Calculated properties

vdW-DF3-opt2 gives Pb4Sn4Se2TeS5 (space group Pm) (remark: doubtful: it includes the strain energy of another functional's geometry) a ΔH$_{mix}$ relative to Pb$_2$Sn$_2$SeTe$_3$ (R3m) and Pb$_2$Sn$_2$SeS$_3$ (R3m) of 13.35 meV per atom.